{"formula": "trigonal Pd₈B", "sg": "P3̄m1", "xc": "DFT (r2SCAN)", "shear modulus [GPa]": 45, "Young's modulus [GPa]": 126}
{"formula": "rhombohedral TiNa₂TeO₆", "sg": "R3", "xc": "r2SCAN+rVV10", "shear modulus [GPa]": 45, "Young's modulus [GPa]": 117}